Simulation summary

ZnGaAlSe4 (I-4)
functional: DFT (r2SCAN)
hole effective mass in the ab plane: 0.60 m0
m*h,∥c: 1.0 m0

RbNa2BO3 (Pmmn)
functional: DFT (r2SCAN)
hole effective mass along [100]: 1.6 m0
m*h,∥c: 2.6 m0
hole effective mass along [010]: 14 m0